Calculated properties

Formula & Space group & Theory & Atomic volume [Å3/atom] \\
\hline
tetragonal La1 Sc1 & P4/mmm, tetragonal & LDA & 27.4 \\